Computed values

β-Ga2O3 (C2/m), Ta on Ga's site, on the Ga site with 6 O neighbours at a mean 2.00 Å, net spin 0 μB at charge +2 and 1 μB at charge +1 | HISS (remark: the host also self-traps holes; such values missed their lab check) | emission linewidth at 0 K for hole capture by the +1 charge state 0.59 eV
reaction Ti(CH3)2Cp2* → Ti(CH2)(CH3)Cp2* + H* on Si-terminated C54-TiSi2(111) precovered with 8.8 Cl per nm², 1.82 nm² of surface per periodic cell | r2SCAN+rVV10//rev-vdW-DF2 (remark: the same calculation in rev-vdW-DF2 missed its lab check on clean surfaces' barriers; the surface itself rearranges; the layer rearranges into a lower form than its reference; the barrier may be far too high, as the path may not begin at the reactant's lowest pose; counts from the reactant's rearranged layer; the top may be too high, as its layer is in a higher form than the reactant's; may include a further rebuilding of the surface; only an estimate, as no saddle converged) | forward barrier Ea,fwd, referenced to the adsorbed reactant 3.22 eV
tetragonal magnesium fluoride, Cd on the Mg site | DD-RSH-CAM (remark: a charge may not be stable; the host's gap may be too wide) | (0/-1) defect level above the top of the valence band 12.45 eV | (0/-1) defect level below the bottom of the conduction band 1.76 eV | (-1/-2) defect level above the top of the valence band 12.50 eV | (-1/-2) defect level below the bottom of the conduction band 1.72 eV
S at the Σ3 (111)[1-10] symmetric tilt grain boundary in bcc W, one solute atom per 0.70 nm² | DFT (r2SCAN) (remark: this method missed its lab check) | lowest segregation energy, referenced to a substitutional site in bulk W (negative values favour segregation) -3.17 eV
hydroxylated rutile SnO2(110), with 4.7 terminal OH and 4.7 bridging OH per nm², reaction OH* + HCOOH → O2CH* + H2O (surface group's replacement), 1.29 nm² cell | transition-state theory on rev-vdW-DF2//r2SCAN+rVV10 (remark: not checked against measurements; sensitive to the slab's thickness) | base-10 logarithm of the rate constant (s⁻¹) at 300 °C, with the adsorbed state as the initial state 3.5 | base-10 logarithm of the rate constant (s⁻¹) at 400 °C, with the adsorbed state as the initial state 4.8
hafnium orthosilicate (I41/amd, no. 141), As diffusing interstitially, path: the lowest for long-range travel, charge +3 | DFT (r2SCAN) (remark: a rival form or path lies close; not checked against measurements) | lowest eigenvalue of the saddle-point elastic dipole tensor relative to the orientation-averaged ground state (positive for lattice expansion) -9.2 eV | middle eigenvalue of ΔP = P_saddle − ⟨P_ground state⟩, with ⟨ ⟩ the average over orientations (positive for lattice expansion) -1.2 eV | max. principal value of the migration dipole tensor, transition state minus orientational average of the ground state (> 0 for expansion) 6.7 eV
fluorinated bixbyite Y2O3(111) at a bridging F coverage of 3.1 nm⁻², F atom (in C5HF6O2; bonded to C, and to Y of the surface) of reacted hexafluoroacetylacetone (enol) (split into C5HF6O2 (on Y) and H (on O)), adsorbed at a surface density of 0.52 × 10¹⁴ per cm² | r2SCAN+rVV10 (remark: other products may be lower) | d(F–C) 1.38 angstrom | F–Y bond length to the surface 2.61 angstrom | height along the surface normal, measured from the adsorbate-free slab's topmost heavy atom 1.1 angstrom
F/Pd(111), F coverage 5.0 atoms/nm² (3 per cell), most weakly bound adatom at its most stable site, the rest staying adsorbed | rev-vdW-DF2 | largest shift in a host atom's position caused by all fluorine atoms in the cell 0.05 angstrom | total host strain energy E_strain from all F atoms in the cell 0.07 eV
(0001) face of beta-Si3N4 carrying 6.0 NH2 sites and 6.0 NH sites per nm², band of the torsion of NH2 bonded to Hf (mixed with the wag of NH2 bonded to Hf; one mode per cell) at the reacting site before the step N-HfCl(NH2)2* + NH3 → N-Hf(NH2)3* + HCl (earlier: HfCl4 binds at N-H and loses Cl as HCl, then NH3 replaces the grafted group's Cl with NH2, releasing HCl (twice)), cell covering 1.5 square nanometres | rev-vdW-DF2 (remark: such values missed their lab check in r2SCAN+rVV10; less sure, as it couples to atoms that were held) | harmonic frequency ω 470 cm⁻¹
O vacancy complexed with NH near the a-SiO2/β-Ga2O3(-201) heterointerface, 1.0 Å from interface 1 on the β-Ga2O3 side | TASK (remark: one site in one model; one charge is only metastable; the passivant doesn't stay bonded at the defect; the same calculation in HSE06 missed its lab check) | Fermi-level position of the +2/+1 charge-state crossover above the β-Ga2O3 VBM -0.33 eV
the aqueous cleavage of the Si-O bond of Si(OSiH3)3-OH (a cluster model of SiO2) by water (helped by HF), 3 further explicit waters, etchant at 1 mol/L, an alternative to the lowest path found, associative path | ωB97M-V/SMD//B3LYP-D4 (remark: this method missed its lab check) | activation free energy at 25 °C (largest rise from the reactants or any earlier minimum) 86.2 kJ mol⁻¹
gaseous Ge(SH)2, name: bis(sulfanyl)germanium | binary-encounter-Bethe (BEB) theory on G0W0 levels//ωB97X-D3(BJ) (remark: not checked against measurements) | total electron-impact ionization cross section at 70 eV 12.5 Å² | total electron-impact ionization cross section at 100 eV 11.4 Å² | total electron-impact ionization cross section at 200 eV 8.34 Å² | total electron-impact ionization cross section at 500 eV 4.58 Å² | total electron-impact ionization cross section at 1000 eV 2.70 Å²
bare zinc-blende ZnS(110), C atom (bonded to H and 2 C; one of 3 alike) of intact adsorbed pyridine, adsorbed at a surface density of 0.82 × 10¹⁴ per cm² | r2SCAN on r2SCAN+rVV10 geometries | C Bader charge (ground state) 0.03 e | difference between the highest and lowest initial-state C 1s shifts of like atoms 0.31 eV
gas-phase ion-pair formation e⁻ + TiF3(NMe2) → TiF3⁻ + NMe2⁺ (rearranged) + e⁻ | ωB97M-V//ωB97X-D3(BJ) (remark: not checked against measurements; unsure, as CCSD(T) disagrees) | thermodynamic threshold energy at 0 K 7.71 eV
MgZnSe2 (P-4m2), Sb on Mg's site, an ordered alloy | r2SCAN+rVV10 | number of unpaired electrons in the +3 charge state 0.0 | number of unpaired electrons in the +2 charge state 1 | number of unpaired electrons in the +1 charge state 0.0 | number of unpaired electrons in the 0 charge state 1 | number of unpaired electrons in the -1 charge state 0.0 | local magnetic moment on the Sb atom in charge state +2, within its PAW sphere 0.10 μB
amorphous In-Zn-O with In:Zn = 5:1, In atom (bonded to 5 O; to 6 O without the defect; 2.66 Å from the defect) at an O vacancy (charge +2; the missing O was bonded to 4 In; nearest metals In at 2.3 Å, In at 2.7 Å, In at 2.7 Å, In at 2.9 Å and In at 3.5 Å) | DFT (r2SCAN) (remark: such values missed their lab check, which had only other elements; a learned potential made the glass; includes a lasting rearrangement of the glass) | ¹¹⁵In nuclear quadrupole coupling constant (C_Q) 227 MHz | electric-field-gradient (EFG) asymmetry η 0.77